Calculated properties

| compound | symmetry | case | theory | remark | magnetic moment [μB per atom] |
|---|---|---|---|---|---|
| rhombohedral TiAlO₃ (titanium aluminum oxide) | R3c, No. 161 | - | DFT (PBEsol) | - | 0.20 |
| monoclinic MnGeS₂ | C2/m, No. 12 | - | TPSS | - | 0.00 |
| hexagonal Lu₃Mn₃Ga₂Si (lutetium manganese gallium silicide) | P6̄, No. 174 | - | DFT (PBEsol) | - | 0.84 |
| monoclinic HCrO₂ | Pm, No. 6 | uniaxial [001] strain of +2.4% | DFT (PBEsol) | - | 0.00 |
| triclinic Na₄VF₇ (sodium vanadium fluoride) | P1, No. 1 | - | PBE+U | - | 0.17 |
| Pb2CoN2 | I4/mmm | - | DFT (PBEsol) | not the ground state | 0.44 |
| orthorhombic MgCoF₄ (magnesium cobalt fluoride) | Cmmm, No. 65 | - | DFT (PBEsol) | - | 0.50 |
| hexagonal CePdAs (cerium palladium arsenide) | P6₃/mmc, No. 194 | - | WC | - | 0.33 |
| cubic MnS (manganese(II) sulfide) | Fm3̄m, No. 225 | - | DFT (PBE) | not the ground state | 2.09 |
| cubic SnV₃Ge₄ (tin vanadium germanide) | P4̄3m, No. 215 | - | PBE+rVV10L | - | 0.36 |
| O3-sodium titanium disulfide | R3̄m, No. 166 | - | DFT (PBE) | - | 0.19 |
| trigonal VPtSSe₃ | P3m1, No. 156 | +4.5% [11̄00]/[0001] shear strain | HSE06 hybrid DFT | - | 0.25 |